Computed values

With DFT (PBEsol), we obtain for cubic Hf2Co6C (Fm-3m, no. 225) a magnetic moment per atom of 0.2 μB/atom.